Simulation summary

[PBEsol] monazite-type LaAsO4, Si on the As site, on 1 of 4 sublattice sites (remark: doubtful: two programs disagree under PBEsol): substitutional energy = -2.17 eV
[mBEEF] Pb6SSe2Te3 (space group P1), Bi on the Te site (site 2 of 3), on 1 of 6 sublattice sites: calculated largest energy gap near the Fermi level = 0.410 eV, calculated gap between the highest occupied and lowest unoccupied levels = 0.000 eV
[HISS] YZnPS, Se on the S site in a sheet, on 1 of 8 sublattice sites (remark: doubtful): CBM depth below vacuum = 4.91 eV
[rev-vdW-DF2] 4Hb-TaSe2 (space group P63/mmc), C on the Se site (site 2 of 2), on 1 of 24 sublattice sites: substitutional energy = 2.86 eV
[PBEsol] Ag4Al3GaSe8 (space group P1): directionally averaged hole effective mass (harmonic mean) = 0.311 m0, AgAlSe2–AgGaSe2 mixing energy (Pna21 endmembers as reference) = 0.654 meV atom⁻¹
[HSE06] NbPt2Pd6 (space group C2/m), (001) surface, 11.8 Å film (remark: doubtful: it includes the strain energy of another functional's geometry): E_surf = 1.47 J/m^2
[HSE06+D3] ZnB2C8N8 (space group P-3m1), isolated sheet, 1-layer: CBM depth below vacuum = 3.92 eV
[r²SCAN] CoCrFeO4 (space group Imma) (remark: not the ground state): lattice parameter a = 5.870 angstrom, cell length b = 5.923 angstrom, length of lattice vector c = 8.422 angstrom
[mBEEF] MgBi2O6 (space group P42/mnm), Mo on the Mg site, on 1 of 4 sublattice sites: substitutional energy = -0.28 eV
[r²SCAN] Ba2Sr2S3O (space group I4/mmm): mean atomic volume = 28.1 Å³ per atom
[r2SCAN+D3(BJ)-ATM] Ti5InGa2 (space group I4/mcm), neutral Ga-site vacancy, 32-atom host supercell: density of electronic states g(E) within roughly 0.4 eV on either side of the Fermi level = 1.069 states/eV per atom
[BEEF-vdW] TiPt2S5Se (space group P3m1), As on the Se site, on 1 of 4 sublattice sites (remark: doubtful: it relaxed to a cell whose proportions differ from the given one's by over 8%): substitutional energy = 1.65 eV
[rev-vdW-DF2] Mg3PdAl (space group Pmmn) (remark: doubtful: it includes the strain energy of another functional's geometry): ΔE_f = -0.30 eV per atom
[TPSS] ordered Ge0.375Si0.625 (space group I-42m): calculated largest energy gap near the Fermi level = 0.523 eV, calculated gap between the highest occupied and lowest unoccupied levels = 0.523 eV
[BEEF-vdW] Ti3Co2Cu(10-10) slab (space group P-3m1), 14.5 Å thin film: density of electronic states g(E) within roughly 0.2 eV on either side of the Fermi level = 1.107 states/eV per atom, DOS spin polarization near E_F = 6.10 %, largest atomic spin magnetic moment = 0.592 μ_B
[r²SCAN] Ta5Al3 (space group Fmmm), neutral Al-site vacancy (9-fold site), 32-atom host supercell: density of electronic states g(E) within roughly 0.4 eV on either side of the Fermi level = 0.508 states/eV per atom